{"compound": "CdSn2ZnO4", "space_group": "P4mm", "system": "at 3 GPa", "method": "PBE+D3(BJ)", "remark": "doubtful: the gap is so narrow that the bands may be inverted", "mean electron effective mass [m_e]": 0.51}
{"compound": "MgCdIn4O8", "space_group": "F-43m", "system": "on the lattice of MgCdGa4O8", "method": "rSCAN", "mean electron effective mass [m_e]": 0.28}
{"compound": "In2Ga2AlN5", "space_group": "C2221", "system": "+1% uniaxial strain along [010], other dimensions held", "method": "AM05", "mean electron effective mass [m_e]": 0.10}
{"compound": "Pb3ZrTi2O9", "space_group": "Pm", "system": "+3.6% biaxial strain in the (001) plane", "method": "DFT (PBE)", "remark": "doubtful", "mean electron effective mass [m_e]": 1.08}